Simulation summary

Ge_W in free-standing monolayer 2H-WSe2 | HSE06 hybrid DFT (remark: a lower bound, as the guest's own compounds aren't counted; not checked against measurements) | formation energy when neutral (W-rich, with Ge from diamond-structure Ge): 4.61 eV | formation energy when neutral (Se-rich, with Ge from diamond-structure Ge): 2.67 eV
In_S in free-standing monolayer 2H-MoS2 | HSE06 hybrid DFT (remark: a lower bound, as the guest's own compounds aren't counted; not checked against measurements) | formation energy when neutral (Mo-rich, with In from solid In): 1.43 eV | formation energy when neutral (S-rich, with In from solid In): 2.90 eV
Fe_W in free-standing monolayer 2H-WS2 | r²SCAN+rVV10 (remark: a lower bound, as the guest's own compounds aren't counted; not checked against measurements) | formation energy when neutral (W-rich, with Fe from bcc Fe): 3.30 eV | formation energy when neutral (S-rich, with Fe from bcc Fe): 0.75 eV
V on Mo (substitutional) in a freestanding 2H-MoTe2 monolayer | HSE06 hybrid DFT (remark: a hybrid suits the metal reservoir poorly; not checked against measurements) | formation energy when neutral (from bcc V and bcc Mo): 0.02 eV